formula	symmetry	method	heat of formation [eV per atom]
Sr4NiPd3B4N4	Pccm, No. 49	DFT-r2SCAN	-0.95
CaAs2O6	Pbcn	DFT-HSE06	-1.76
Ta3V2BeSi3	Pnma, No. 62	DFT-r2SCAN	-0.56
Fe2Co7Al6	R-3m, No. 166	DFT-r2SCAN	-0.35